First-principles data

Crystal	Case	Theory	Mean Ru-Ta bond length between added atoms and substrate [Å]
hcp Ru(10-10) with one adsorbed Ta atom per cell	cut with its top layer 0.78 Å above the next, 92 Å² surface cell	DFT (r2SCAN)	2.49